We ran rVV10 on C$_4$H$_9$N$_5$ (No. 15) (biaxially strained by -0.5% in the (001) plane) (remark: doubtful) and found that its orientationally averaged effective hole mass (harmonic average) is 3.980 mₑ.
When CrTe$_5$ (No. 65) is calculated with DFT (PBEsol) (remark: doubtful), the MAE per atom (> 0 for easy axis) is 0.107 meV atom⁻¹ and the magnetocrystalline anisotropy energy per unit volume (positive values favor an easy axis) is 0.594 MJ/m³.